DFT results

tetragonal Sc5NiIn4 [P4/mmm, no. 123] / r2SCAN / mean Bader charge (Sc) 1.32 e / mean Bader charge (Ni) -1.72 e / mean Bader charge (In) -1.23 e